Calculated properties

MnNi3Ga2 [P-3m1] by DFT (PBEsol) => electronic density of states near the Fermi level (within about 0.2 eV) 0.591 states/eV per atom, spin polarization near the Fermi level -26.20 %, shear modulus (VRH average) 51.21 GPa, aggregate Young's modulus Y (VRH) 140.1 GPa, elastic tensor component C11 297.1 GPa, elastic tensor component C12 139.8 GPa
NiCuS4, 2D sheet by DFT (r2SCAN) => electronic density of states near the Fermi level (within about 0.4 eV) 0.395 states/eV per atom
Sc2CoP [Amm2] by r2SCAN+rVV10 => cell volume per atom 16 Å³ per atom
Ru2Ni [Cmcm], (001) surface, 4.2 Å film by DFT (PBEsol) => electronic density of states near the Fermi level (within about 0.2 eV) 1.433 states/eV per atom
K3Ba6BiSb2O3 [C2/m] by DFT (r2SCAN) => E_form -1.7 eV/atom
Cu6Zn [R-3] by r2SCAN+SOC => electronic density of states near the Fermi level (within about 0.4 eV) 0.290 states/eV per atom
CaCo6Sb4 [P-6m2], neutral cobalt vacancy defect (10-fold site), 33-atom supercell, referenced to the pure elements by SCAN+rVV10 (remark: doubtful: it includes the strain energy of another functional's geometry) => defect formation energy -0.6 eV
Ru4Ni [Immm], (010) surface, 7.4 Å film by r2SCAN+rVV10 => γ_surf 3.5 J/m²
Ti3Mo2 (0001) surface [R-3m], 9.1-Å-thick slab by DFT (PBEsol) => electronic density of states near the Fermi level (within about 0.2 eV) 1.296 states/eV per atom
AlTaO4 [P2/c] by DFT (PBEsol) => bulk modulus B0 221 GPa
Ca2CuGe2 [C2/m] by DFT (r2SCAN) => unit-cell edge length a 10.55 Å, cell parameter along the b axis 4.353 Å, c 10.54 Å
Rh5NiIn6 [P2/m], neutral nickel on the indium site (next to 6 In, 2 Ni and 6 Rh), 24-atom supercell, referenced to the pure elements by TM (remark: doubtful: it includes the strain energy of another functional's geometry) => defect formation energy 1.4 eV